DFT results

| formula | space group | case | functional | remark | result |
|---|---|---|---|---|---|
| amorphous InGaZnO4 with 6.9 OH per nm² | - | O atom (in CH3O; bonded to C, and to Ga of the surface; accepting an H bond from O) of reacted MeOH (split into CH3O (on Ga) and H (on O)), coverage 0.86 per nm² | HSE06 ΔSCF on r2SCAN+rVV10 geometries | not checked against measurements; one small patch, and a learned potential made the glass; the surface is metastable, as it has a lower form; other products may be lower | O 1s core-level shift relative to O bonded to H and C in gas-phase methanol -3.10 eV |
| amorphous In-Ga-O with In:Ga = 1:1 | - | O atom (neighbours Ga at 1.86 Å (which has 4 O), Ga at 1.91 Å (5 O), In at 2.14 Å (5 O); 2.58 Å from the defect) at interstitial H (charge -1; as H on metal; nearest metals In at 1.8 Å, Ga at 2.1 Å, In at 2.3 Å, Ga at 3.3 Å and In at 3.4 Å) | HSE06 ΔSCF on r2SCAN geometries | not checked against measurements; a learned potential made the glass; usually not the lowest form at this charge; without the cell's charged background, about 0.2 eV higher per unit of positive charge | ΔEB(O 1s) with respect to the pristine-film O average -0.71 eV |
| bilayer of a-HfO2 on top of a-InGa3Zn2O8 | - | O atom (bonded to 3 Hf at 2.05 to 2.12 Å; 5.5 Å into the amorphous HfO2 from the interface) in a stack | r2SCAN ΔSCF on HSE06 geometries | atoms' shifts narrowly missed their lab check; one small model of the interface; includes this model's interface dipole | ΔBE(O 1s) vs. the amorphous InGa3Zn2O8 interior mean -0.93 eV |
| amorphous Ga-Zn-O with Ga:Zn = 2:1 | - | O atom (neighbours Ga at 1.80 Å (which has 4 O), Zn at 1.88 Å (4 O), Ga at 2.02 Å (5 O)), non-defective cell, melt-quench realization 1 | HSE06 ΔSCF on r2SCAN geometries | not checked against measurements; a learned potential made the glass | ΔEB(O 1s) with respect to the pristine-film O average -0.10 eV |
| α-cristobalite SiO2(101) with 4.9 single silanols per nm² | - | O atom (in Cl2HfO; bonded to Hf; accepting an H bond from O) of the adsorbed product of the step O-HfCl3* + O → O-HfOCl2* + Cl (earlier: HfCl4 binds at O-H and loses Cl as HCl), coverage 0.61 per nm² | PBEsol ΔSCF on r2SCAN+rVV10 geometries | not checked against measurements; the product may have lower forms; less sure, as electrons probably drifted into a level that the hole pulls down; about the mean of a spin-split line | O 1s XPS peak shift in binding energy, referenced to O with 2 bonded H neighbours in H2O vapour -3.27 eV |
| amorphous In-Ga-Zn oxide (In:Ga:Zn = 2:2:1) | - | O atom (neighbours Ga at 1.82 Å (which has 4 O), Zn at 2.04 Å (5 O), In at 2.20 Å (6 O)), defect-free, quenched sample 1 | HSE06 ΔSCF on r2SCAN geometries | not checked against measurements; a learned potential made the glass | ΔEB(O 1s) with respect to the pristine-film O average 0.23 eV |
| HfO2/SiO2 on s-Si0.75Ge0.25(001) (pseudomorphic to Si) | - | O atom (bonded to 2 Si at 1.60 to 1.68 Å with an angle of 147°; 2.6 Å from the defect's centre; at the Si0.75Ge0.25/SiO2 interface at the channel's upper face) at interstitial H (charge +1; 0.9 Å into the Si0.75Ge0.25 from the Si0.75Ge0.25/SiO2 interface at the channel's upper face) in a stack | r2SCAN ΔSCF on HSE06 geometries | atoms' shifts narrowly missed their lab check; one small model of the interface; the alloy is an ordered stand-in | defect-induced shift in the O 1s binding energy of the same atom 0.93 eV |
| hydroxylated MgO(111), with 13.1 bridging OH per nm² | - | O atom (bonded to O of the surface; accepting 2 H bonds from O) of adsorbed atomic O, coverage 1.09 per nm² | PBEsol ΔSCF on r2SCAN+rVV10 geometries | not checked against measurements; at best metastable, as a reacted form is lower; less sure, as electrons probably drifted into a level that the hole pulls down | O 1s XPS peak shift in binding energy, referenced to O with 2 bonded H neighbours in H2O vapour -6.12 eV |
| amorphous In-Ga-O with In:Ga = 3:1 | - | O atom (neighbours Ga at 1.82 Å (which has 4 O), In at 2.14 Å (5 O), In at 2.19 Å (5 O)), non-defective cell, melt-quench realization 3 | LAK ΔSCF on r2SCAN geometries | not checked against measurements; a learned potential made the glass | ΔEB(O 1s) with respect to the pristine-film O average 0.20 eV |
| amorphous In-Ga-Zn oxide (In:Ga:Zn = 2:1:2) | - | O atom (neighbours Ga at 1.79 Å (which has 4 O), In at 2.09 Å (5 O), In at 2.13 Å (5 O); 2.31 Å from the defect) at an O vacancy holding one H (charge +1; as H on metal; the missing O was bonded to 2 In, 1 Ga and 1 Zn; nearest metals Zn at 1.9 Å, In at 2.2 Å, Ga at 2.4 Å, In at 2.6 Å and Zn at 3.1 Å) | r2SCAN ΔSCF | not checked against measurements; a learned potential made the glass; without the cell's charged background, about 0.2 eV higher per unit of positive charge | ΔEB(O 1s) with respect to the pristine-film O average 0.36 eV |
| amorphous 2:1:1 indium-gallium-zinc oxide | - | O atom (neighbours Zn at 1.89 Å (which has 4 O), Zn at 1.96 Å (4 O), In at 2.09 Å (5 O), Zn at 2.19 Å (5 O); 2.5 Å from the defect) at an O vacancy (charge +2; the missing O was bonded to 3 In and 1 Zn; nearest metals In at 2.1 Å, In at 2.4 Å, Zn at 2.5 Å, In at 2.8 Å and Zn at 3.1 Å) | r2SCAN ΔSCF | not checked against measurements; a learned potential made the glass; includes a lasting rearrangement of the glass; without the cell's charged background, about 0.2 eV higher per unit of positive charge | ΔEB(O 1s) with respect to the pristine-film O average -0.28 eV |
| Si2N2O (disilicon dinitride oxide) | Cmc2_1, #36 | substitutional Sb impurity at the Si site (Sb_Si), charge -1, atom: O with 1 Si at 1.63 Å and 1 Sb at 2.07 Å, 2.1 Å from the defect | HSE06 ΔSCF on r2SCAN geometries | such values missed their lab check | EB(O 1s) − EB(O 1s, perfect crystal) -2.81 eV |
| a-HfO2-coated MoS2 monolayer | - | O atom (bonded to 3 Hf at 1.98 to 2.23 Å; 1.4 Å from the defect's centre; 4.5 Å into the amorphous HfO2 from the interface) at interstitial H (charge +1; 3.7 Å into the amorphous HfO2 from the interface) in a stack | PBEsol ΔSCF on HSE06+D3(BJ) geometries | atoms' shifts narrowly missed their lab check; one small model of the interface | defect-induced shift in the O 1s binding energy of the same atom 0.54 eV; O 1s initial-state shift referenced to the same atom without the defect 0.45 eV; final-state contribution to the O 1s core-level shift relative to the same atom without the defect 0.09 eV |
| amorphous HfO2 between Pt(111) electrodes | - | O atom (bonded to 3 Hf at 2.09 to 2.19 Å and 1 Pt at 2.14 Å; 1.9 Å into the amorphous HfO2 from the electrode's outer plane) in a stack | LAK ΔSCF on r2SCAN geometries | atoms' shifts narrowly missed their lab check; one small model of the interface; the stack has a lower, rebuilt form; the shift's zero is unsure by a few tenths of an eV | O 1s core-level shift with respect to the mean binding energy in a-HfO2 3–5.5 Å from the metal 0.01 eV |
| bare InP(110) surface | - | O atom (bonded to C, and to In of the surface; accepting an H bond from O) of intact adsorbed acetylacetone (enol), adsorbate coverage of 0.68 per nm² | r2SCAN ΔSCF on r2SCAN+rVV10 geometries | not checked against measurements; less sure, as electrons probably drifted into a level that the hole pulls down | O 1s binding energy minus that of O bonded to C in gaseous acetylacetone 0.02 eV; final-state (screening) part of the O 1s shift (relative to O bonded to C in gaseous Hacac) -1.87 eV |
| pair of (001) TiN electrodes separated by amorphous HfO2 and amorphous SiO2 (stack enriched in O by 1.7 atoms/nm²) | - | O atom (bonded to 2 Si at 1.66 to 1.68 Å and 1 Ti at 2.41 Å; 2.3 Å into the amorphous SiO2 from the electrode's outer plane) in a stack | r2SCAN ΔSCF | atoms' shifts narrowly missed their lab check; one small model of the interface; the shift's zero is unsure by a few tenths of an eV; includes this model's interface dipole | O 1s core-level shift with respect to the mean binding energy in a-HfO2 3–5.5 Å from the metal 1.71 eV |
| In2O3 in the amorphous state | - | O atom (neighbours In at 2.05 Å (which has 4 O), In at 2.14 Å (4 O), In at 2.24 Å (6 O), In at 2.51 Å (6 O); 1.92 Å from the defect) at an O vacancy holding one H (charge -1; as H on metal; the missing O was bonded to 3 In; nearest metals In at 1.8 Å, In at 1.9 Å, In at 2.2 Å, In at 3.5 Å and In at 3.5 Å) | HSE06 ΔSCF on r2SCAN geometries | not checked against measurements; a learned potential made the glass; it may ionize in a larger cell; metals trap two of the electrons, and in HSE06 such forms are almost never as stable as charge +1; without the cell's charged background, about 0.2 eV higher per unit of positive charge | ΔEB(O 1s) with respect to the pristine-film O average -0.34 eV |
| amorphous HfO2 between TiN(001) electrodes with 5.2 more O per nm² | - | O atom (bonded to 2 Ti at 1.85 to 2.08 Å and 1 Hf at 2.06 Å; 2.4 Å from the defect's centre; 1.5 Å outside the electrode's outer plane) at interstitial F (2.5 Å into the amorphous HfO2 from the electrode's outer plane) in a stack | LAK ΔSCF on r2SCAN geometries | atoms' shifts narrowly missed their lab check; one small model of the interface; the stack has a lower, rebuilt form; includes a wider rearrangement of the stack; atoms move off their sites | defect-induced shift in the O 1s binding energy of the same atom -0.81 eV |
| SiO2-covered Si(001) (model #2) | - | O atom (bonded to 2 Si at 1.63 to 1.65 Å with an angle of 143°; 4.8 Å from the defect's centre; 0.6 Å into the amorphous SiO2 from the interface) at a regular Si-Si bond with added S (charge 0; 1.6 Å into the Si from the interface) in a stack | HSE06 ΔSCF | atoms' shifts narrowly missed their lab check; one small model of the interface; the passivant doesn't stay bonded at the defect; the named bond stays whole, and another breaks | defect-induced shift in the O 1s binding energy of the same atom -0.12 eV |
| amorphous Si3N4 with areal densities of 4.3 × 10¹⁴ NH2/cm² and 4.3 × 10¹⁴ NH/cm² | - | O atom (in O2; bonded to O, and to N of the surface) of reacted O2 (split into O (on N) and O (on Si)), adsorbate coverage of 0.86 per nm² | HSE06 ΔSCF on r2SCAN+rVV10 geometries | not checked against measurements; one small patch, and a learned potential made the glass; the surface is metastable, as it has a lower form; other products may be lower; less sure, as electrons probably drifted into a level that the hole pulls down | O 1s XPS peak shift in binding energy, referenced to O with 2 bonded H neighbours in H2O vapour -2.47 eV |
| bare Mo(110) surface | - | O atom (in C5MoO5; bonded to C, and to 2 Mo of the surface) of the adsorbed product of the step Mo(CO)6 → Mo(CO)5* + CO*, adsorbate coverage of 0.89 per nm² | r2SCAN ΔSCF on r2SCAN+rVV10 geometries | not checked against measurements; the product may have lower forms | core-level shift (CLS) of O 1s, after addition of the surface's pre-adsorption work function, with respect to O bound to C in the free hexacarbonylmolybdenum(0) molecule -3.90 eV; initial-state part of the O 1s shift (relative to O bonded to C in gaseous hexacarbonylmolybdenum, after adding the adsorbate-free surface's work function) -0.87 eV; final-state (screening) part of the O 1s shift (relative to O bonded to C in gaseous hexacarbonylmolybdenum, after adding the adsorbate-free surface's work function) -3.03 eV |
| SiO2 on 4H-SiC(11-20) | - | O atom (bonded to 2 Si at 1.61 Å with an angle of 144°; 4.6 Å from the defect's centre; 4.7 Å into the amorphous SiO2 from the interface) at an O vacancy (charge 0; 4.0 Å into the amorphous SiO2 from the interface) in a stack | r2SCAN ΔSCF on HSE06 geometries | atoms' shifts narrowly missed their lab check; one small model of the interface | defect-induced shift in the O 1s binding energy of the same atom -0.02 eV |
| Ru(0001) with a quarter monolayer of atomic oxygen adsorbed at hcp hollows in a (2×2) arrangement | - | O atom (bonded to H and C; donating an H bond to O) of intact adsorbed hexafluoroacetylacetone (enol), adsorbate coverage of 0.99 per nm² | PBEsol ΔSCF on r2SCAN+rVV10 geometries | not checked against measurements | core-level O 1s binding-energy shift (relative to O bonded to H and C in gaseous Hhfac, after adding the adsorbate-free surface's work function) -2.15 eV |
| ZrO2(-111) (monoclinic, clean surface) | - | O atom (bonded to C, and to Zr of the surface; accepting an H bond from O) of intact adsorbed hexafluoroacetylacetone (enol), adsorbate coverage of 0.75 per nm² | r2SCAN ΔSCF on r2SCAN+rVV10 geometries | not checked against measurements; at best metastable, as a reacted form is lower | core-level O 1s binding-energy shift (relative to O bonded to C in gaseous Hhfac) -2.42 eV; initial-state part of the O 1s shift (relative to O bonded to C in gaseous Hhfac) -1.12 eV; final-state (screening) part of the O 1s shift (relative to O bonded to C in gaseous Hhfac) -1.30 eV |